DFT results

At the hybrid DFT (HSE06) level, intermetallic Cs2SnBi2 (Ibam, no. 72) shows a volume per atom of 50.7 Å³/atom. At the DFT (r2SCAN) level, LaPtGe (Amm2) shows a volume per atom of 23.1 Å³/atom. At the DFT (r2SCAN) level, intermetallic ZrNbNi2 (Pmma, no. 51) shows a volume per atom of 15.5 Å³/atom. According to DFT (PBE), zirconium beryllium silicide (ZrBeSi2) (P4/nmm, no. 129) has a volume per atom of 14.7 Å³/atom.